Computed values

With r2SCAN with HSE06 band edges, we obtain for the CuGa2–AlGaN2(000-1) interface (remark: this method failed its lab check) a Schottky barrier to the conduction band of 1.33 eV and a Schottky barrier to the valence band of 2.85 eV.
With r2SCAN+rVV10 with HSE06 band edges, we obtain for a film of Co(0001) on Ca-terminated CaTiO3(010) a Schottky barrier to the conduction band of 0.96 eV.
Calculations on 1L MoSe2 with an a-ZrO2 overlayer with r2SCAN with hybrid band edges (remark: a learned potential made the glass; this method failed its lab check) yield an electron tunneling barrier of 1.47 eV and a hole tunneling barrier of 2.178 eV.
With r2SCAN+rVV10 with HSE06 band edges, we obtain for the orthorhombic ScGe(010)/cubic AlAs(110) interface (remark: this method failed a lab check: a barrier's change between two metals on one substrate) a Schottky barrier to the conduction band of 0.96 eV and a Schottky barrier to the valence band of 1.02 eV.
Calculations on the IrSn–6H-SiC(000-1) interface with r2SCAN with HSE06 band edges (remark: this method failed its lab check) yield a Schottky barrier to the conduction band of 1.60 eV and a Schottky barrier to the valence band of 1.31 eV.
Calculations on 1L h-BN supported on W(100) with r2SCAN+rVV10 with HSE06 band edges yield a Schottky barrier to the conduction band of 1.893 eV and a Schottky barrier to the valence band of 3.728 eV.
Calculations on a film of Nb(110) on KMgF3(110) with r2SCAN+rVV10 with HSE06 band edges yield a Schottky barrier to the conduction band of 2.98 eV.
With r2SCAN with HSE06 band edges, we obtain for the Ni3Si–InAlAs2(001) interface (remark: this method failed its lab check) a Schottky barrier to the conduction band of 0.54 eV and a Schottky barrier to the valence band of 0.82 eV.